When the Σ61 (954)[-111] symmetric tilt grain boundary in bcc W is calculated with PBEsol + Landauer transport (remark: the same calculation in r2SCAN missed its lab check), the specific resistance (resistance × area) is 1.08 fΩ m², the R̄ is 49.9 % and the Landauer conductance per unit cross-sectional area is 0.4606 ×10¹⁵ S/m².
When the Σ5 (310)[001] symmetric tilt grain boundary in fcc Cu is calculated with LAK + Landauer transport (remark: the same calculation in r2SCAN missed its lab check), the specific resistance (resistance × area) is 0.157 fΩ m², the R̄ is 15.2 % and the Landauer conductance per unit cross-sectional area is 0.9677 ×10¹⁵ S/m².